First-principles data

When CsSbS6 (P21/c) is calculated with r²SCAN+rVV10, the cell volume per atom is 29 A^3/atom.
We ran DFT (r2SCAN) on Mg4ScNb3N8 (R-3m) and found that its free-carrier plasma frequency is 3.79 eV, its √⟨v_F²⟩ is 5.01 ×10⁵ m/s, its ρλ is 18.0 ×10⁻¹⁶ Ω m², its minimum plasma energy ħω_p is 2.71 eV, its ħω_p (max) is 4.23 eV and its resistivity × MFP along the best axis is 14.7 ×10⁻¹⁶ Ω m².